First-principles data

## Cd3Se2Te (space group Fdd2), As(Se) center (site 2 of 3), on 1 of 8 sublattice sites
r2SCAN results
lattice constant a: 8.879 Å
lattice constant b: 26.78 Å
lattice constant c: 12.41 Å
mean distance from the doped site to its 4 nearest neighbours: 2.595 Å
change in volume per atom: -0.326 %

## BeCd2SeTe2 (space group I-4m2), (100) facet, 6.4-Å-thick slab
HSE06 results
surface energy: 0.3 J/m²

## Zn4SeTe3 (space group Pmm2), V(Te)^0 center (site 1 of 2), relative to the pure elements, supercell of 32 atoms
PBEsol results
formation energy: 3.0 eV

## HfSi2 (space group C2/c), Ga(Si) center (next to 4 Hf and 4 Si), on 1 of 20 sublattice sites
PET-OMat-S (machine-learned potential) results
substitution energy: 0.1 eV

## Al8PAs5Sb2 (space group Pm), V(Al)^0 center (site 7 of 8), 64 atoms per supercell
HSE06 results
calculated widest gap near the Fermi level: 0.837 eV
largest spin moment on one atom: 0.359 μB

## cotunnite-type EuCl2, V(Cl)^0 center (3-fold site), 24 atoms per supercell
PBEsol results
net spin moment of the cell: 57 μB
largest spin moment on one atom: 6.923 μB

## Mn6Co5Ni (space group Immm), (001) facet, 12.0-Å-thick slab
r2SCAN results
work function: 4.3 eV

## SrNiGa3 (space group I4mm)
r2SCAN results
density of states within about 0.2 eV of the Fermi level: 0.470 states/eV per atom

## LaPdCd (space group P-62m), (10-10) facet, 13.2-Å-thick slab
vdW-DF-cx results
work function: 2.4 eV

## Zr2TiRuN4 (space group P2_1/m)
HSE06 results
remark: doubtful: it includes the strain energy of another functional's geometry
formation energy: -1.3 eV per atom

## La3Pd (space group Cmcm)
PBEsol results
formation energy: -0.4 eV per atom

## RbBa2TaO5 (space group Immm)
LDA results
calculated smallest direct gap: 3.227 eV

## Y3ZnN (space group Cmcm), (100) surface, 5.3 Å film
PBEsol results
calculated band gap: 0.0 eV

## Ni5InTe (space group P4/mmm), Se substituting for Te, 1 in 4
HSE06 results
substitution energy: -0.1 eV

## CoPTe (space group Pmn2_1), Te(P)^0 center, 24 atoms per supercell
PBEsol+DMFT results
largest lasting moment of a d shell in the paramagnet: 0.133 μB
largest instantaneous moment of a d shell: 1.330 μB

## V6FeIr (space group Pm-3), Mn substituting for Fe, 1 in 4
r²SCAN-L results
remark: doubtful: it includes the strain energy of another functional's geometry
substitution energy: 0.0 eV